DFT results

At the DFT (r2SCAN) level, a (101)-oriented YGe₃ surface [Cmcm] (remark: perhaps lowered by a distortion) shows a surface energy of 0.98 J m⁻².
At the strained cells' levels (r²SCAN, without spin-orbit coupling) level, Sc₂O₂S [P6₃/mmc] shows a deformation potential E_def of the valence band of 4.1 eV.
According to DFT (r2SCAN), Cd3SeS2 [Cc] has an atomic volume of 26.5 Å³/atom.
According to DFT (r2SCAN), Al₃Pt₂La₅ [Cmcm] has a crystal density of 7.11 g/cm^3, a formation energy ΔE_cp relative to the most competing phases of 47 meV/atom, a cohesive energy per atom of 4.93 eV/atom and a total DOS at the Fermi energy of 0.80 per eV per atom.
According to linear response in PBEsol, In₂Ni₃S₂ [R-3m] has a dimensionless e-ph coupling constant of 0.26.
At the r²SCAN, with PBEsol+U's ε∞ level, VSc₃O₆ [R-3] shows a static relative permittivity of 14.9.
At the hybrid DFT (HSE06) level, CaBaTe₄ [P4/nbm] shows a theoretical E_g (direct) of 1.51 eV, a theoretical band gap with SOC of 0.82 eV, a crystal density of 5.44 g/cm^3 and a formation energy ΔE_cp relative to the most competing phases of 24 meV/atom.
According to r²SCAN, from the Fermi surface, PbPd₂K [P6₃/mmc] has an average plasma frequency ω_p of 4.36 eV.
At the Boltzmann equation in r²SCAN level, Ba3Ta2O7 [I4/mmm] shows a wave-like tunneling fraction of the lattice thermal conductivity at room temperature from the Boltzmann transport equation with r2SCAN of 2.74 % and an average phonon linewidth-to-frequency ratio at room temperature from the Boltzmann transport equation with r2SCAN of 1.38 %.
At the DFT (r2SCAN) level, GaLiTeS [I2₁2₁2₁] shows a crystal density of 4.01 g/cm^3, a formation energy ΔE_cp relative to the most competing phases of 36 meV/atom and a cohesive energy per atom of 3.34 eV/atom.
According to DFT (r2SCAN), TaSBr [F-43m] (remark: the magnetic order is undecided) has a net magnetic moment μ of 0.17 μB per atom.
At the DFT (r2SCAN) level, a (10-13)-oriented α-Ti surface shows a WF of 3.51 eV. Experiment gives Ti (P63/mmc) a work function of 4.3 eV (approximate value).